Mg2Ga2Se3S2 (space group P-3m1) by r2SCAN+rVV10 shifted to the HSE06 gap => computed absorption edge offset above Eg 1.03 eV, energy at which direct absorption first reaches 10 per micrometre 3.50 eV, direct absorption coefficient at 589 nm 0.24 per μm, photovoltaic efficiency limit of a 0.5 μm film from direct optical transitions 11.2 %
ZrAuZn (space group P-62m) by DFT-r2SCAN => Im ε_inter at ħω = 0.5 eV 48, Im ε_inter at ħω = 0.75 eV 24, Im ε_inter at ħω = 1 eV 24, Im ε_inter at ħω = 1.25 eV 31, Im ε_inter at ħω = 1.5 eV 32, Im ε_inter at ħω = 2 eV 29
Au1 Cu1 Na4 P2 (space group No. 12) by r2SCAN+SOC => energy separation of the spin-split valence bands 0.00 meV, linear-in-k valence-band spin-splitting parameter 0.00 eV Å, spin splitting of the conduction band 0.00 meV, coefficient α of the linear-in-k spin splitting in the conduction band 0.00 eV Å
P1 Sb2 Sc4 Se1 (space group No. 10) by DFT-r2SCAN => C_abs/V of a small sphere in water (400–700 nm) 13 μm²/μm³, C_abs/V of a small sphere in water (700–1350 nm) 7.1 μm²/μm³
C10H10Cl2N6O (space group No. 2) by r2SCAN+rVV10 => Vzz(O) -14.4 ×10²¹ V/m², asymmetry parameter η of the O EFG tensor 0.49, absolute value of eQV_zz/h at the oxygen nucleus 8.94 MHz, highest pure quadrupole resonance frequency of oxygen 2.57 MHz
Pd3 Pt2 Sr8 (space group No. 65) by DFT-r2SCAN => Im ε_inter at ħω = 3 eV 4.2, Im ε_inter at ħω = 5 eV 4.0
NaSr2IO6 (space group P21/c) by DFT-r2SCAN => Vzz(Na) 0.148 ×10²¹ V/m², asymmetry parameter η of the Na EFG tensor 0.91, absolute value of eQV_zz/h at the sodium nucleus 0.371 MHz, highest pure quadrupole resonance frequency of sodium 0.210 MHz, Vzz(Sr) -4.26 ×10²¹ V/m², asymmetry parameter η of the Sr EFG tensor 0.51
Y8Pd2Au (space group C2/m) by DFT-r2SCAN => 4d-projected local density of states at the Fermi level per eV per yttrium atom 1.04, 4d-projected local density of states at the Fermi level per eV per palladium atom 0.16, 5d-projected local density of states at the Fermi level per eV per gold atom 0.15
Al1 Cu2 Pt1 Sc4 (space group No. 166) by DFT-r2SCAN => computed band gap with SOC 0.00 eV
Ac1 Bi1 O6 Sn1 (space group No. 163) by DFT-r2SCAN => basal-plane hole effective mass 2.5 m_0, hole effective mass along the c axis 3.1 m_0
Al1 Mo1 Ta1 Ti1 (space group No. 99) by DFT-r2SCAN => density of states at the Fermi level with spin-orbit coupling 0.49 per eV per atom
Cu1 Pd14 Pt1 (space group No. 38) by DFT-r2SCAN => 4d orbital population per Pd atom (occupied states) 9.3, occupied Pd 4d band centre relative to EF -2.61 eV, 5d orbital population per Pt atom (occupied states) 9.0, occupied Pt 5d band centre relative to EF -3.03 eV, 3d orbital population per Cu atom (occupied states) 9.8, occupied Cu 3d band centre relative to EF -1.86 eV
La5Pb4 (space group Pnma) by DFT-r2SCAN => mean atomic volume 35 Å³/atom
In2 Ir1 Pd1 Sr1 (space group No. 129) by DFT-r2SCAN (remark: elastically unstable) => second-order elastic constant C11 109 GPa, second-order elastic constant C12 63.8 GPa, second-order elastic constant C13 89.6 GPa, second-order elastic constant C33 117 GPa, second-order elastic constant C44 -1.4 GPa, second-order elastic constant C66 11.6 GPa
Ir1 Np3 O12 Rb2 (space group No. 1) by r2SCAN+U => ΔEf -2.5 eV/atom
F1 Ho1 Mo1 O4 (space group No. 14) by DFT-r2SCAN => second-order elastic constant C46 4.7 GPa